| formula | space group | method | remark | highest zone-center phonon [cm-1] |
|---|---|---|---|---|
| Pb3Ge2Se2Te3 | Imm2 | PET-MAD-S 1.6 (machine-learned potential) | without LO-TO splitting | 160 |